HSE06 gives an O vacancy (charge +1; the missing O was bonded to 2 In, 1 Ga and 1 Zn; nearest metals Ga at 1.8 Å, Zn at 2.3 Å, In at 2.4 Å, In at 3.1 Å and Ga at 3.7 Å) in low-density a-InGaZnO4 (ρ = 5.24 g/cm³) (remark: not checked against measurements; a learned potential made the glass) an energy of charge state q minus the mean energy of states q−1 and q+1 (q is never stable when positive) of 0.65 eV.
r2SCAN+rVV10//rev-vdW-DF2 predicts that BH2OC(CH3)(CHC(CH3)(O)) adsorbed on the Ru(10-11) surface (remark: the same calculation in rev-vdW-DF2 missed its lab check; some starts fell apart, so it may be short-lived) has an adsorption energy E_ads (negative = bound) of -3.45 eV and a formation energy (gas-phase reference states: BH3, H2O, CH4, H2) of 0.81 eV.
rev-vdW-DF2 gives SiN on the (211) surface of iridium a net charge of the adsorbed species by Bader analysis of 0.31 e, a work-function difference between the surface with and without the adsorbate, one adsorbate per 1.09 nm² of -0.05 eV and a highest harmonic wavenumber of the adsorbate of 658 cm^-1.
DD-r2SCAN gives Os_Si in alpha-quartz SiO2 in P3221, trigonal (overall spin moment 0 μB when the defect charge is 0, 1 μB when it is -1, metastable arrangement when it is -1) (remark: the spin is unsure; a lower electronic state was found; such values missed their lab check) a full width at half maximum of the emission band at 0 K for electron capture at charge 0 of 0.55 eV and a luminescence band width at 0 K for capture of a hole by the defect with charge -1 of 0.63 eV.
r2SCAN on r2SCAN+rVV10 geometries gives a surface O atom (bonded to 2 Al, and to Mo of the adsorbate; 0.1 Å below the adsorbate-free surface's top heavy atom) beside the adsorbed product of the step MoF6 → MoF5* + F* on bare α-Al2O3(0001) (coverage 0.73 per nm²) (remark: the product may have lower forms; less sure, as electrons probably drifted into a level that the hole pulls down) a final-state Bader charge of O, including the core-hole charge of -0.77 e.
HSE06-D3(BJ)//r2SCAN+rVV10 gives the ligand transfer F* + SiCl3(CH3) → Cl* + SiFCl2(CH3), which hands Cl to a top Hf atom (originally bonded to 5 F and 3 O) on fluorinated monoclinic HfO2(-111), with 18.3 F per nm² (1.31 nm² cell) (remark: not checked against measurements; the starting site has a lower form; the surface is metastable, as it has a lower form) an adsorption energy of the reactant in the initial state, negative when bound of -0.60 eV, a reaction energy before product desorption, relative to the separated reactants of -0.35 eV and a reaction energy from the separated reactants to the separated products, in the surface's lowest form found of -0.14 eV.
harmonic transition-state theory on rev-vdW-DF2 gives scission of surface-bound SiH3N(CH3)2 into surface-bound N(CH3)2 and SiH3 on Mo(110) (remark: this method missed its lab check on barriers; it probably has a faster way to split) a lg(k_fwd/s⁻¹) at 200 °C of 9.0, a lg(k_fwd/s⁻¹) at 300 °C of 9.8, a lg(k_fwd/s⁻¹) at 400 °C of 10.4, a log10 of the site-normalized backward rate constant in s⁻¹ at unit coverages, 300 °C of 6.4 and a base-10 logarithm of the reactive sticking coefficient at 300 °C of 0.0.
ωB97M-V//ωB97X-D3(BJ) predicts that the gas-phase dissociative electron attachment e⁻ + AsMe3 → AsMe2 + CH3⁻ (remark: not checked against measurements) has a thermochemical threshold Eth(0 K) of 2.69 eV.